We ran HSE06 ΔSCF on r2SCAN+rVV10 geometries on a surface In atom (bonded to 5 O, and to Cl of the adsorbate; 1.3 Å below the adsorbate-free surface's top heavy atom) beside reacted SiMe3Cl (split into C3H9FSi (with F from the slab, with no bond to the surface) and Cl (on In)) on fluorinated (111) face of bixbyite-structured In2O3 carrying 3.4 bridging fluorine atoms per square nanometer (θ = 0.56 nm⁻²) (remark: its lab check passed, but had no case like this; its calibration, in a metal, may not carry over; other products may be lower) and found that its In 3d5/2 BE (vs. E_vac of the adsorbate-free surface, one-point calibration to experiment) is 450.09 eV.
We ran PBEsol ΔSCF on r2SCAN+rVV10 geometries on a surface In atom (bonded to 3 As, and to Cl of the adsorbate; 0.3 Å below the adsorbate-free surface's top heavy atom) beside reacted Cl2 (split into Cl (on In) and Cl (on As)) on bare In0.5Ga0.5As(110) (coverage 0.69 per nm²) (remark: its lab check passed, but had no case like this; the alloy is an ordered stand-in; its calibration, in a metal, may not carry over; other products may be lower) and found that its In 3d5/2 BE (vs. E_vac of the adsorbate-free surface, one-point calibration to experiment) is 449.03 eV.